Simulation summary

When silicon-site lead (Pb_Si) in β-silicon nitride (uncharged) is calculated with r2SCAN, the distance of the lead atom from its nominal lattice position is 0.11 angstrom.